| crystal | case | functional | Ti-OH bond order (Wiberg) | smallest Wiberg bond order among the Ti–OH2 bonds | maximum Ti–OH₂ Wiberg bond index |
|---|---|---|---|---|---|
| [Ti(OH)(H₂O)₅]²⁺(aq) | S = 1/2 state in an octahedral environment | ωB97M-V/SMD//B3LYP-D4 with no outer waters | 1.04 | 0.27 | 0.36 |